With hybrid DFT (HSE06), we obtain for Na₃Sc₃USe₈ (R3̄m) a calculated least direct gap of 2.12 eV.
Calculations on ScZrAl2 (P4/mmm) with DFT (r2SCAN) yield a magnetic moment of 0.0 μB/atom.